Calculated properties

HSE06+D3(BJ) predicts that ScAsS3 (P2_1/m) has a cell volume per atom of 20.3 Å³/atom.
optB88-vdW predicts that a neutral lithium interstitial defect in NbSi4C5 (P3m1) (70-atom cell, from the pure elements) (remark: doubtful: it includes the strain energy of another functional's geometry) has a ΔEf of 0.87 eV.
DFT (r2SCAN) gives In substituting for V in A15 V3Sn (Pm-3n) (1 in 24) a mean density of states in a window of roughly ±0.4 eV centred on EF of 0.985 states/eV per atom.
N12-SX gives a sheet of CdSn2S3 (Imm2) (2 layers) a calculated band gap of 1.18 eV.
When Cu2GeSe3 (Imm2) is measured, a = 5.589, c = 5.485 Å (298 K, on the paper's own axes) and the density is 5.57 g/cm³. DFT (r2SCAN) predicts that orthorhombic Cu2GeSe3 (Imm2) has an a of 3.985 Å, a unit cell dimension b of 11.73 Å, a unit cell dimension c of 5.541 Å, a mass per unit volume of 5.600 g/cm³, a mean NN distance of 2.386 Å and a smallest interatomic separation of 2.375 Å.
DFT (LDA) gives CdLiRbTe2 (I-4m2) a directional harmonic mean hole mass ⟨1/mh*⟩⁻¹ of 0.324 m₀.
DFT (PBEsol) predicts that Al12Co (Im-3) (remark: without LO-TO splitting) has a highest optical phonon frequency at Γ of 354 cm⁻¹.
DFT (r2SCAN) predicts that a neutral Cu-on-Ag antisite (site 1 of 2) in Au12Ag3Cu (P4/mmm) (32-atom cell, from the pure elements) has a ΔEf of 0.22 eV.
r²SCAN+D3(BJ)-ATM gives ScIBr (P2_1/m) a mean density of states in a window of roughly ±0.4 eV centred on EF of 0.723 states/eV per atom.
HISS gives PtRuCo5Nb5 (Imm2) a mean density of states in a window of roughly ±0.4 eV centred on EF of 0.475 states/eV per atom, a spin polarization P close to the Fermi level of 20.04 % and a largest single-site spin moment (m_max) of 1.921 μB.
DFT (PBEsol) predicts that a Sn2GaY6(10-10) slab (P-62m) (21.3 Å film) has a mean density of states in a window of roughly ±0.2 eV centred on EF of 1.610 states/eV per atom.
DFT (r2SCAN) predicts that the (110) surface of half-Heusler LuPtSb (F-43m) (11.4 Å film) (remark: doubtful: it includes the strain energy of another functional's geometry) has a surface energy of 1.30 J/m^2.